DFT results

formula, symmetry, system, functional, theoretical energy separation between the highest filled and lowest empty states [eV]
ordered InSb0.25As0.75, P-43m, "substitutional Se impurity at the Sb site (SeSb), sublattice concentration 1/4", DFT (PBE), 0.000